Task: estimate the r²SCAN result for orthorhombic LiSrBS3 (space group Pnma).
Answer: electron mass parallel to the b-axis 0.71 mₑ, conduction-band effective mass along c 1.3 mₑ and electron effective mass along a 2.1 mₑ

Task: estimate the r2SCAN+U result for tetragonal CrHfTiO6 (space group P42nm).
Answer: in-plane (ab) electron effective mass 5.3 mₑ and conduction-band effective mass along c 3.5 mₑ

Q: What does r2SCAN+U give for Ni2MnTi3(PO4)6 (space group R3)?
A: The conduction-band effective mass along c is 19 mₑ.

Task: estimate the r2SCAN+rVV10 result for triclinic C12H10CuIN4 (space group P-1).
Answer: m_e* at 16° from [1−11] 2.4 mₑ, m_e* at 19° from [1−1−1] 3.2 mₑ and electron eff. mass (19° off the (100) normal) 6.3 mₑ

Task: estimate the r2SCAN+rVV10 result for monoclinic C16H16BrNO (space group P21).
Answer: electron effective mass along a 0.93 mₑ and electron mass parallel to the b-axis 13 mₑ

Task: estimate the r2SCAN+rVV10 result for orthorhombic RbHgPuSe3 (space group Cmcm).
Answer: conduction-band effective mass along c 2.1 mₑ and electron effective mass along a 7.0 mₑ

Task: estimate the r²SCAN result for monoclinic Ti2(PO4)2(SeO4) (space group Cc).
Answer: electron effective mass at 11° from the a axis 4.5 mₑ, electron mass parallel to the b-axis 8.0 mₑ and electron m* at 11° relative to the a–b plane normal 11 mₑ

Task: estimate the r²SCAN result for scheelite hafnium germanate.
Answer: in-plane (ab) electron effective mass 0.68 mₑ and conduction-band effective mass along c 2.2 mₑ

Task: estimate the r2SCAN+U+rVV10 result for monoclinic KLiFeCl5 (space group C2/c).
Answer: m_e* at 5° from c 44 mₑ

Q: What does r2SCAN+U give for monoclinic NiAu2F8 (space group P21/c)?
A: The electron eff. mass (31° off the (100) normal) is 1.1 mₑ and the m_e* at 31° from c is 2.2 mₑ.

Q: What does r2SCAN+rVV10 give for RbPuGe2Cl8 (space group P-1)?
A: The m_e* at 14° from [1−10] is 12 mₑ.

Q: What does r²SCAN give for monoclinic AgSiF5 (space group C2/c)?
A: The m_e* at 2° from c is 0.58 mₑ, the electron eff. mass (2° off the (100) normal) is 0.65 mₑ and the electron mass parallel to the b-axis is 0.66 mₑ.